According to GGA-PBE, Ca₂BiNbO₆ (#123) has a density of 5.232 g cm⁻³, a mean nearest-neighbor separation of 2.229 Å, a cell length a of 4.245 Å, a cell length c of 8.421 Å and an average distance from the Ca site to its 12 nearest neighbors of 2.995 Å.

At the SevenNet-0 (machine-learned potential) level, Mg₄Ta₂Se₉ (#165) shows a volume of 24 Å³/atom.

According to r²SCAN, GeTaCSn (#156) has an electronic density of states near the Fermi level (within about 0.4 eV) of 0.450 states/eV per atom.

According to GGA-PBE, NbN (Fm-3m) has a formation energy per atom of -1.0 eV/atom. In experiments on NbN (phase not stated), the formation enthalpy is -59 kcal/mol (298 K).